Calculated properties

NbW2S3Te3 (space group Cm), sheet, 1 layer / optB86b-vdW (remark: doubtful: it includes the strain energy of another functional's geometry) / formation energy -0.5 eV/atom
LaRhNiAl₂ (space group No. 67), Ir_Rh center, site fraction 1/6 / PBEsol / substitution energy 0.1 eV
Au2Ag3In2 (space group C2/m), (100) surface, 9.6 Å film / OFR2 / N(E) within ~0.2 eV of E_F 0.328 states/eV per atom
Mg₂Pt(101) (space group No. 140), 6.3 Å thick film / rMS-RPBEl / work function 3.8 eV
Mg₃Pb₃P₂TeO₁₄ (space group No. 150), N_O center (site 3 of 3), site fraction 1/28 / PBEsol / net spin magnetisation per cell 1 μ_B / largest atomic spin magnetic moment 0.320 μ_B
CdSnZnO₃ (space group No. 11), neutral Cd_Sn center, 24-atom cell, chemical potentials of the pure elements / mBEEF (remark: doubtful: it includes the strain energy of another functional's geometry) / formation energy E_f 1.4 eV
cubic perovskite RbPbBr₃ / SCAN / effective mass of electrons 0.22 m0
Ti4Ni3 (space group R-3) / HSE06 / N(E) within ~0.4 eV of E_F 0.721 states/eV per atom
Y₂MnFe₃Ge₄ (space group No. 21) / PBEsol+DMFT / largest persistent d-electron local moment in the paramagnet 2.353 μ_B / maximum short-time (τ = 0) d-shell moment 2.833 μ_B
V₅Cr₄(110) (space group No. 139), 18.4 Å thick film / HSEsol (remark: doubtful: it includes the strain energy of another functional's geometry) / surface energy σ 3.3 J/m2
Fe2Co2Ni (space group R3m), (11-20) surface, 4.9 Å film / PBEsol / work function 4.4 eV
YCrO₄(110) (space group No. 141), 5.0 Å thick film / BLYP / valence band maximum below the vacuum level 4.7 eV
AgAuCl4, neutral Cl vacancy (2-fold site) in a sheet, 36-atom cell, from the pure elements / HSE06 / formation energy E_f 1.3 eV
L12 Pt₃Sn, Be_Pt center, x_Be = 16.7% / PBEsol / lattice parameter a 4.006 Å / average distance from the impurity site to the 12 nearest atoms 2.906 Å / atomic volume change ΔΩ/Ω_0 -0.010 %
CoPdNi2 (space group P4/mmm) / r²SCAN / total magnetic moment per atom 0.9 μB/atom
La₂Ir₂RhHg (space group No. 12) / PBEsol / computed E_g 0.0 eV
K₂SrZn₂S₄ (space group No. 12), Sb_S center (3-fold site), site fraction 1/24 / HSE06 / lattice parameter a 15.84 Å / b lattice parameter 4.067 Å / unit cell dimension c 7.947 Å / average distance from the impurity site to the 3 nearest atoms 2.720 Å / atomic volume change ΔΩ/Ω_0 0.683 %
Sc₈C₂O (space group No. 12) / HSE06 / N(E) within ~0.4 eV of E_F 0.775 states/eV per atom
LaPtAlSi₂(100) (space group No. 107), 13.0 Å thick film / r²SCAN / surface energy σ 1.0 J/m2
Cr₂NiB₂ (space group No. 127), N_B center, site fraction 1/16 / r²SCAN-L (remark: doubtful: it includes the strain energy of another functional's geometry) / substitution energy 1.9 eV
delafossite CuInO₂ / HSE06 / computed widest band gap in the vicinity of the Fermi level 1.702 eV / computed E_LUMO − E_HOMO 1.702 eV
CaScSb(100) (space group No. 139), 8.9 Å thick film / mBEEF (remark: doubtful: it includes the strain energy of another functional's geometry) / surface energy σ 0.9 J/m2
Ni2GaSi (space group P4/mmm), (110) surface, 3.9 Å film / WC / work function 4.8 eV
AgS₂(001) (space group No. 205), 9.2 Å thick film / PBEsol / N(E) within ~0.2 eV of E_F 0.572 states/eV per atom
ordered Sn₁.₅Ge₂.₅C(100) (space group No. 44), 7.7 Å thick film / HSE06 / N(E) within ~0.2 eV of E_F 0.137 states/eV per atom
Mg₂VI₆ (space group No. 12), 2D slab, layer number N = 1 / r²SCAN+D3(BJ) / valence band maximum below the vacuum level 5.4 eV
BiIn2Sb3Te9 (space group P1), neutral Sb-on-In antisite (site 1 of 2), 30-atom cell / rVV10 / avg. 1NN radial relaxation around the defect (+ outward, − inward) 0.045 Å / maximum host-atom displacement 0.080 Å
RaAg₂SnSe₄ (space group No. 23) / r²SCAN / effective mass of electrons 0.27 m0
RuZnO₄(001) (space group No. 13), 5.0 Å thick film / SevenNet-0 (machine-learned potential) / surface energy σ 0.5 J/m2
La5Sn2O12 (space group C2/m), neutral O vacancy (site 1 of 4), 38-atom cell, from the pure elements / HSE06 (remark: doubtful: it includes the strain energy of another functional's geometry) / formation energy E_f -1.4 eV
chalcopyrite CuGaSe₂, Ti_Cu center, site fraction 1/8 / HISS (remark: doubtful: the moment doesn't fit the electron count, so bands are partly filled on this k-mesh) / computed widest band gap in the vicinity of the Fermi level 1.879 eV / computed E_LUMO − E_HOMO 0.000 eV / net spin magnetisation per cell 2 μ_B / largest atomic spin magnetic moment 1.649 μ_B [measured: undoped CuGaSe2 (chalcopyrite, I-42d): band gap = 1.72 eV]
CuZnF₅ (space group No. 15), Cl_F center (site 1 of 3), site fraction 1/20 / B3LYP (remark: not the ground state) / computed widest band gap in the vicinity of the Fermi level 3.283 eV / net spin magnetisation per cell 8 μ_B / largest atomic spin magnetic moment 1.279 μ_B